compound & system & functional & remark & TS energy relative to separated reactants [eV] & largest barrier from a minimum on the path itself [eV] \\
\hline
bare Cu(111) & reaction C12H28NSi* + H2 → SiMe2(nOct)(NMe2) + H* at a full inhibitor layer of (dimethylamino)dimethyl(octyl)silane (bound by SiMe2(nOct)(NMe2) → SiC12H28N* + ½ H2; 1.3 per nm²), 1.48 nm² cell & RPBE//r2SCAN+rVV10 & r2SCAN+rVV10 missed its lab check on layers' densities and losses; crowded by its periodic images & 0.85 & 0.93 \\